Calculations on Be2ZnI4Br2 in P-4n2 with r2SCAN+rVV10 yield an averaged effective mass of the heavier carrier type (electron or hole) of 2.37 mₑ and a heavier-to-lighter carrier mean effective mass ratio of 5.28.